A Pt substitutional next to F in an interstitial position in diamond cubic Si (space group Fd-3m, No. 227) (net spin moment: 1 μB for charge 0, 0 μB for charge -1, metastable defect configuration for charge 0) was studied in HISS (remark: this method missed its lab check), where its (0/−1) acceptor level above the valence band equals 0.66 eV and its (0/−1) acceptor level below the conduction band equals 0.76 eV. Within r²SCAN+rVV10 with HSE06 band edges, Rh substituting for Al in ordered AlSb0.5As0.5 (space group P-4m2, No. 115) (chemically ordered alloy) (remark: spin-orbit coupling matters here, and is left out; less sure for a partly filled d or f shell) is found to have a (+1/0) donor level above the valence band of 0.34 eV, a (+1/0) donor level below the conduction band of 0.99 eV, a (0/−1) acceptor level above the valence band of 1.17 eV and a (0/−1) acceptor level below the conduction band of 0.17 eV. Within r2SCAN, Pt substituting for Ti in antiferrodistortive SrTiO3 (total magnetic moment 1 μB for q = +1 and 0 μB for q = 0) (remark: depends on the cell's size; the host itself traps this carrier about as well; may include a distortion of the host itself; this method missed its lab check) is found to have a (+1/0) donor level above the valence band of 0.20 eV and a (+1/0) donor level below the conduction band of 2.10 eV. Within HSE06, Be on Ga's site in β-Ga2O3 (space group C2/m) (on the Ga site with 4 O neighbours at a mean 1.84 Å, net spin 2 μB at charge +1 and 1 μB at charge 0) (remark: the same atoms are lower as another defect) is found to have a (+1/0) donor level above the valence band of 0.56 eV and a (+1/0) donor level below the conduction band of 3.64 eV. Within DD-RSH-CAM, Y substituting for Si in Si2CN4 (space group Aea2, No. 41) (remark: this method missed its lab check) is found to have a (0/−1) acceptor level above the valence band of 1.71 eV and a (0/−1) acceptor level below the conduction band of 5.74 eV. W in an interstitial position in ordered Mg0.125Zn0.875Se (space group F-43m, No. 216) (chemically ordered alloy) was studied in r²SCAN with HSE06 band edges (remark: a lower state may be missing; spin-orbit coupling matters here, and is left out; less sure for a partly filled d or f shell; an unsure finite-size correction; the host's gap may be too narrow), where its (+3/+2) triple donor level above the valence band equals 0.85 eV and its (+3/+2) triple donor level below the conduction band equals 1.65 eV. Within DD-RSH-CAM, B substituting for Sc in ordered Sc0.125Al0.875N (space group Cm, No. 8) (chemically ordered alloy) (remark: a charge may not be stable; the carriers may be the host's own) is found to have a (+2/+1) double donor level above the valence band of 0.01 eV and a (+2/+1) double donor level below the conduction band of 5.99 eV. Rh on As's site in monoclinic As2Se3 (space group P21/c) (on the 4e site with 3 Se neighbours at a mean 2.42 Å) was studied in r²SCAN+rVV10 with HSE06 band edges (remark: less sure for a partly filled d or f shell; a charge may not be stable; an unsure finite-size correction), where its (−3/−4) transition level above the valence band equals 1.80 eV and its (−3/−4) transition level below the conduction band equals 0.20 eV. Within r2SCAN, C substituting for Si next to the O vacancy in alpha-quartz SiO2 (net spin moment: 1 μB for charge +1, 0 μB for charge 0, metastable defect configuration for charge +1) (remark: one charge is never the lowest (negative U); this method missed its lab check) is found to have a (+1/0) donor level above the valence band of 2.41 eV and a (+1/0) donor level below the conduction band of 4.20 eV. an adatom of F on free-standing monolayer 2H-WTe2 was studied in r²SCAN+rVV10 (remark: such values missed their lab check), where its (+1/−1) transition level above the valence band equals 0.30 eV, its (+1/−1) transition level below the conduction band equals 0.88 eV and its Fermi-level position of the +1/-1 charge-state transition, with the vacuum level as zero equals -4.58 eV. Ti substituting for W in an isolated 2H-WS2 monolayer biaxially compressed by 2% was studied in rev-vdW-DF2 (remark: depends on the cell's size; such values missed their lab check), where its (+1/0) donor level above the valence band equals -0.23 eV, its (+1/0) donor level below the conduction band equals 2.10 eV and its Fermi-level position of the +1/0 charge-state transition, with the vacuum level as zero equals -6.07 eV. Al substituting for Ga next to the Ga vacancy in wurtzite GaN (space group P63mc, No. 186) (net spin moment: 2 μB for charge +1, 3 μB for charge 0, metastable defect configuration for charge +1) was studied in HSE06 (remark: may be a broken-symmetry spin state; the spin is unsure), where its (+1/0) donor level above the valence band equals 0.69 eV and its (+1/0) donor level below the conduction band equals 2.52 eV. Cl on C's site next to vanadium (V, which isn't a vacancy) on Si's site in 4H-SiC (space group P63mc) (in its lowest form at each charge) was studied in HSE06 (remark: not checked against measurements), where its (+3/+2) triple donor level above the valence band equals 0.69 eV, its ∂(ε(+3/+2) − E_VBM)/∂P equals 7 meV/GPa and its shift per unit pressure of the (+3/+2) trap depth measured from the conduction band edge, EC − ET equals -5 meV/GPa. Ir substituting for Bi in Aurivillius-phase SrBi2Ta2O9 (space group Cmc21, No. 36) was studied in r²SCAN with HSE06 band edges (remark: spin-orbit coupling matters here, and is left out; less sure for a partly filled d or f shell; an unsure finite-size correction; the carriers may be the host's own; a charge may not be stable; the host's gap is unsure), where its (+6/+4) transition level above the valence band equals 0.74 eV and its (+6/+4) transition level below the conduction band equals 3.03 eV. Janus 2H WSSe monolayer (no substrate) with substitutional Mo_W was studied in dielectric-dependent range-separated hybrid r²SCAN (remark: a charge is only barely stable; such values missed their lab check), where its (0/−1) acceptor level above the valence band equals 2.75 eV, its (0/−1) acceptor level below the conduction band equals 0.01 eV and its Fermi-level position of the 0/-1 charge-state transition, with the vacuum level as zero equals -3.36 eV. A vacancy of B in h-BN (space group P63/mmc) (net spin 1 μB at charge -2 and 0 μB at charge -3, in a metastable form at charge -3) was studied in HSE06 (remark: an unsure charge correction), where its (−2/−3) triple acceptor level above the valence band equals 4.98 eV and its (−2/−3) triple acceptor level below the conduction band equals 0.56 eV. Within DD-r²SCAN, Tc substituting for Si in beta-Si3N4 (space group P63/m, No. 176) (net spin moment: 2 μB for charge -3, 3 μB for charge -4, metastable defect configuration for charge -3) (remark: one charge is never the lowest (negative U); an unsure charge correction) is found to have a (−3/−4) transition level above the valence band of 4.08 eV and a (−3/−4) transition level below the conduction band of 2.87 eV. Rh substituting for Ti in rutile TiO2 (space group P42/mnm, No. 136) (total magnetic moment 1 μB for q = 0 and 0 μB for q = -1) was studied in HISS (remark: depends on the cell's size; this method missed its lab check), where its (0/−1) acceptor level above the valence band equals 1.53 eV and its (0/−1) acceptor level below the conduction band equals 2.62 eV. Within r2SCAN, Mo in an interstitial position in alpha-Al2O3 (total magnetic moment 2 μB for q = +4 and 3 μB for q = +3) (remark: the same atoms are lower as another defect; an unsure charge correction; this method missed its lab check) is found to have a (+4/+3) transition level above the valence band of 0.74 eV and a (+4/+3) transition level below the conduction band of 6.42 eV. Interstitial Cr in 2H-MoTe2 (space group P63/mmc) was studied in HSE06 (remark: a lower state may be missing; less sure for a partly filled d or f shell; this method missed its lab check), where its (+2/0) transition level above the valence band equals 0.54 eV, its (+2/0) transition level below the conduction band equals 0.67 eV, its (0/−1) acceptor level above the valence band equals 0.83 eV and its (0/−1) acceptor level below the conduction band equals 0.38 eV. Se substituting for Sb in ordered Ga0.5Al0.5Sb (space group P-4m2, No. 115) (chemically ordered alloy) was studied in HSE06 + a hydrogenic model with r²SCAN's band mass (remark: spin-orbit coupling matters here, and is left out; this method missed its lab check), where its (+1/0) donor level above the valence band equals 1.08 eV and its (+1/0) donor level below the conduction band equals 0.01 eV. Within DD-r²SCAN, N substituting for O next to Na substituting for Zn in zincite (ZnO) (lowest-energy structure taken separately for each charge) (remark: its two charges lie on unlike sites or axes; not checked against measurements) is found to have a (+2/−1) transition level above the valence band of 1.36 eV, a ∂(ε(+2/-1) − E_VBM)/∂P of -38 meV/GPa and a shift per unit pressure of the (+2/-1) trap depth measured from the conduction band edge, EC − ET of 53 meV/GPa. Ir substituting for Ga in ordered Ga0.875Al0.125As (space group F-43m, No. 216) (ordered alloy, Wyckoff position 4a, coordinated by 4 As at an average distance of 2.46 Å) was studied in HSE06 (remark: spin-orbit coupling matters here, and is left out; less sure for a partly filled d or f shell; a charge may not be stable), where its (+2/+1) double donor level above the valence band equals 0.12 eV and its (+2/+1) double donor level below the conduction band equals 1.37 eV. Within DD-r²SCAN, Ni in an interstitial position in monoclinic HfO2 (space group P21/c, No. 14) (total magnetic moment 1 μB for q = +3 and 0 μB for q = +2) (remark: the host itself traps this carrier about as well) is found to have a (+3/+2) triple donor level above the valence band of 1.07 eV and a (+3/+2) triple donor level below the conduction band of 5.51 eV.